NbMo<sub>3</sub>S<sub>8</sub> (Cm, No. 8), isolated sheet, 1 layer
functional: rev-vdW-DF2
D(E) averaged from about 0.2 eV below to about 0.2 eV above E<sub>F</sub>: 0.283 states/eV per atom

V5RhPt4 (P4/mmm)
functional: GGA-PBEsol
D(E) averaged from about 0.2 eV below to about 0.2 eV above E<sub>F</sub>: 0.775 states/eV per atom
shear modulus (VRH average): 148.2 GPa
Young's modulus (Voigt–Reuss–Hill average): 375.4 GPa
stiffness matrix element C11: 560.6 GPa
stiffness matrix element C12: 83.77 GPa
stiffness matrix element C13: 168.6 GPa

WMoSi2 (P4mm), (110) surface, 11.2 Å film
functional: r²SCAN
D(E) averaged from about 0.2 eV below to about 0.2 eV above E<sub>F</sub>: 0.480 states/eV per atom

(1 0 0) Ti<sub>8</sub>In surface (I4/mmm, No. 139), 13.3 Å film
functional: GGA-PBEsol
D(E) averaged from about 0.2 eV below to about 0.2 eV above E<sub>F</sub>: 1.539 states/eV per atom

(1 0 0) YbNi<sub>2</sub>B<sub>2</sub>C surface (I4/mmm, No. 139), 6.9 Å film
functional: HSE
D(E) averaged from about 0.2 eV below to about 0.2 eV above E<sub>F</sub>: 0.250 states/eV per atom

TiGe, (001) film, about 9 Å thick, with Hf for the outermost Ti
functional: optB86b-vdW
D(E) averaged from about 0.2 eV below to about 0.2 eV above E<sub>F</sub>: 0.395 states/eV per atom

(10-11) Ta<sub>2</sub>W surface (P-3m1, No. 164), 9.2 Å film
functional: r²SCAN
D(E) averaged from about 0.2 eV below to about 0.2 eV above E<sub>F</sub>: 0.952 states/eV per atom

(1 0 0) TiCo surface (Pnma, No. 62), 13.0 Å film
functional: r²SCAN
D(E) averaged from about 0.2 eV below to about 0.2 eV above E<sub>F</sub>: 0.781 states/eV per atom

(1 1 0) ScIrGa<sub>2</sub> surface (Cmcm, No. 63), 3.8 Å film
functional: r²SCAN
remark: doubtful
D(E) averaged from about 0.2 eV below to about 0.2 eV above E<sub>F</sub>: 0.481 states/eV per atom

(11-20) Hf<sub>6</sub>CN<sub>2</sub> surface (P-31m, No. 162), 5.6 Å film
functional: GGA-PBEsol
D(E) averaged from about 0.2 eV below to about 0.2 eV above E<sub>F</sub>: 1.093 states/eV per atom

Pd2InAl (P4/mmm), (110) surface, 13.0 Å film
functional: HSE
remark: doubtful
D(E) averaged from about 0.2 eV below to about 0.2 eV above E<sub>F</sub>: 0.285 states/eV per atom

Rh<sub>5</sub>Sn (Cmmm, No. 65)
functional: HSE
D(E) averaged from about 0.2 eV below to about 0.2 eV above E<sub>F</sub>: 0.752 states/eV per atom

(1 0 0) TiTaCu surface (P4/nmm, No. 129), 8.0 Å film
functional: optB88-vdW
D(E) averaged from about 0.2 eV below to about 0.2 eV above E<sub>F</sub>: 0.981 states/eV per atom

(1 1 0) La<sub>2</sub>Ni<sub>2</sub>Ga surface (Cmmm, No. 65), 11.3 Å film
functional: HSEsol+SOC
D(E) averaged from about 0.2 eV below to about 0.2 eV above E<sub>F</sub>: 0.502 states/eV per atom

La<sub>2</sub>AuGe, (110)-oriented slab, about 10 Å thick (on the ordered crystal's own axes)
functional: HSEsol
D(E) averaged from about 0.2 eV below to about 0.2 eV above E<sub>F</sub>: 0.626 states/eV per atom

(10-10) KNa<sub>2</sub> surface (P6<sub>3</sub>/mmc, No. 194), 12.7 Å film
functional: HSE
remark: doubtful
D(E) averaged from about 0.2 eV below to about 0.2 eV above E<sub>F</sub>: 0.471 states/eV per atom

Y3PtZn3Si2, (10-10) film, about 12 Å thick (on the ordered crystal's own axes), with Lu for the outermost Y
functional: HSE
D(E) averaged from about 0.2 eV below to about 0.2 eV above E<sub>F</sub>: 0.322 states/eV per atom

BaIrRh2In4 (R-3m), (10-10) surface, 6.5 Å film
functional: DFT-LDA
D(E) averaged from about 0.2 eV below to about 0.2 eV above E<sub>F</sub>: 0.716 states/eV per atom

(0 1 0) PtNi<sub>2</sub> surface (C2/m, No. 12), 7.3 Å film
functional: EV93
D(E) averaged from about 0.2 eV below to about 0.2 eV above E<sub>F</sub>: 1.546 states/eV per atom
near-E<sub>F</sub> spin polarization: -73.07 %
largest atomic spin magnetic moment: 0.836 μ_B

(1 1 0) PtPd<sub>5</sub>Ag<sub>4</sub> surface (P4/mmm, No. 123), 3.9 Å film
functional: r²SCAN
remark: doubtful
D(E) averaged from about 0.2 eV below to about 0.2 eV above E<sub>F</sub>: 1.078 states/eV per atom

SrGaN (P4/nmm), (110) surface, 10.7 Å film
functional: r²SCAN
D(E) averaged from about 0.2 eV below to about 0.2 eV above E<sub>F</sub>: 0.197 states/eV per atom

B19 VPt (Pmma, No. 51)
functional: r2SCAN+SOC
D(E) averaged from about 0.2 eV below to about 0.2 eV above E<sub>F</sub>: 0.960 states/eV per atom
mean Fermi velocity ⟨v<sub>F</sub>⟩: 3.135 10⁵ m/s

ZnIr2Sn2 (P-3m1)
functional: r²SCAN
D(E) averaged from about 0.2 eV below to about 0.2 eV above E<sub>F</sub>: 0.359 states/eV per atom

(11-20) Hf<sub>2</sub>PbC MAX phase surface, 5.0 Å film
functional: GGA-PBEsol
D(E) averaged from about 0.2 eV below to about 0.2 eV above E<sub>F</sub>: 0.722 states/eV per atom

NbW<sub>4</sub> (C2/m, No. 12)
functional: GGA-PBEsol
D(E) averaged from about 0.2 eV below to about 0.2 eV above E<sub>F</sub>: 0.398 states/eV per atom
shear modulus (VRH average): 138.8 GPa
Young's modulus (Voigt–Reuss–Hill average): 359.8 GPa
Poisson's ratio from the Hill-averaged bulk and shear moduli: 0.296
polycrystalline longitudinal elastic wave velocity v<sub>l</sub>: 5.276 km/s
polycrystalline transverse sound velocity: 2.839 km/s

(1 1 0) Hf<sub>8</sub>C<sub>2</sub>N<sub>3</sub> surface (C2/m, No. 12), 11.0 Å film
functional: HISS
D(E) averaged from about 0.2 eV below to about 0.2 eV above E<sub>F</sub>: 0.442 states/eV per atom

(0 1 0) Sc<sub>3</sub>RhCo<sub>2</sub>Ge<sub>3</sub> surface (Amm2, No. 38), 16.6 Å film
functional: HSE
D(E) averaged from about 0.2 eV below to about 0.2 eV above E<sub>F</sub>: 0.359 states/eV per atom

(0 0 1) BaPt<sub>4</sub>In<sub>6</sub> surface (I-42m, No. 121), 10.0 Å film
functional: HISS
remark: doubtful
D(E) averaged from about 0.2 eV below to about 0.2 eV above E<sub>F</sub>: 0.604 states/eV per atom

(0 1 0) Rh<sub>2</sub>CuAl<sub>8</sub> surface (C2/m, No. 12), 6.8 Å film
functional: r²SCAN
D(E) averaged from about 0.2 eV below to about 0.2 eV above E<sub>F</sub>: 0.453 states/eV per atom

BaIrNiSi2 (I-4m2), (100) surface, 4.0 Å film
functional: r²SCAN
remark: doubtful
D(E) averaged from about 0.2 eV below to about 0.2 eV above E<sub>F</sub>: 0.577 states/eV per atom

Ta8Sn (I4/mmm), (110) surface, 6.9 Å film
functional: r²SCAN
D(E) averaged from about 0.2 eV below to about 0.2 eV above E<sub>F</sub>: 1.323 states/eV per atom

(1 0 0) CaPd<sub>4</sub>Bi<sub>2</sub> surface (P4<sub>2</sub>/mnm, No. 136), 4.0 Å film
functional: HSE
D(E) averaged from about 0.2 eV below to about 0.2 eV above E<sub>F</sub>: 0.510 states/eV per atom